Simulation summary

With DFT (r2SCAN), we obtain for a neutral Mo vacancy (VMo) (next to 3 C and 3 N) in hexagonal TiMo$_3$C$_2$N$_2$ (P-6m2) (32-atom supercell) a density of states within about 0.4 eV of the Fermi level of 0.386 states/eV per atom.

Calculations on substitutional Ti on the Pt site (TiPt) in NiAs-type PtSn (substituted fraction x = 1/16) with vdW-DF2 yield a density of states within about 0.4 eV of the Fermi level of 0.433 states/eV per atom.

With TASK, we obtain for I substituting for S in 1T-TaS2 (P-3m1) (12.5% I) a density of states within about 0.4 eV of the Fermi level of 0.474 states/eV per atom.

Calculations on orthorhombic ZrTaC$_2$ (Pmmn) with DFT (LDA) yield a calculated band gap of 0.0 eV.

With LAK, we obtain for substitutional P on the B site (PB) in hR24-WB$_3$ (R-3m) (substituted fraction x = 1/24) a density of states within about 0.4 eV of the Fermi level of 0.142 states/eV per atom.

With HSEsol, we obtain for the tetragonal CoTi$_2$Si$_2$ (100) surface (P4/mbm) (8.8 Å slab) a calculated band gap of 0.0 eV.

With DFT (r2SCAN), we obtain for a neutral Si vacancy (VSi) in rhombohedral Cu$_3$Si$_2$ (R-3m) (supercell size: 35 atoms, chemical potential limit: Si-rich) a formation energy of -0.1 eV.

Calculations on the tetragonal Ni$_7$Al (100) surface (I4/mmm) (3.5 Å slab) with hybrid DFT (HSE06) (remark: doubtful: the cells may be in different spin or electronic states, so their differences needn't come from the stated change) yield a net magnetic moment of 0.7 μB per atom.

With SCAN+rVV10, we obtain for a neutral Si vacancy (VSi) (site 3 of 4) in monoclinic Si$_4$C (C2/m) (30-atom supercell) a density of states within about 0.4 eV of the Fermi level of 0.172 states/eV per atom.

With DFT (r2SCAN), we obtain for SiGe (Pmma) a lattice constant a of 3.920 Å, a lattice constant b of 3.925 Å and a lattice constant c of 5.546 Å.

Calculations on tetragonal AgCu$_5$Zn$_4$ (P4/mmm) with SevenNet-0 (machine-learned potential) yield a volume of 13 Å³ per atom.

Calculations on Ni substituting for Pt (next to 1 Al, 2 Ge, 4 Pt and 4 Sc) in Sc2Pt4AlGe (Amm2) (1 in 12) with DFT (r2SCAN) yield a lattice constant a of 7.139 Å, a lattice constant b of 3.556 Å, a lattice constant c of 10.29 Å, a mean distance from the doped site to its 11 nearest neighbours of 2.789 Å and a change in volume per atom of -1.108 %.

With PET-MAD-S 1.6 (machine-learned potential), we obtain for the tetragonal La$_2$BiTe (110) surface (I4$_1$/amd) (9.2 Å slab) a surface energy of 0.9 J/m².

With HSEsol, we obtain for a neutral C interstitial in Fe7B3 (P63mc) (40-atom cell) a density of states within about 0.4 eV of the Fermi level of 0.245 states/eV per atom, a spin polarisation near the Fermi level of -20.30 %, a net spin moment of the cell of 69.37 μB and a largest spin moment on one atom of 2.906 μB.

With BEEF-vdW, we obtain for a neutral Rh vacancy (VRh) in tetragonal MoRh$_2$Co (I4/mmm) (32-atom cell, μ$_i$ = μ$_i$(pure element)) (remark: doubtful: it includes the strain energy of another functional's geometry) a formation energy of 2.5 eV.

With HISS, we obtain for substitutional Ru on the vanadium site (Ru$_{\mathrm{V}}$) (12-fold site) in tetragonal V$_5$Se$_4$ (I4/m) (substituted fraction x = 1/15) (remark: doubtful: a missing or small moment may come from starting with too little spin, or none) a density of states within about 0.4 eV of the Fermi level of 0.379 states/eV per atom.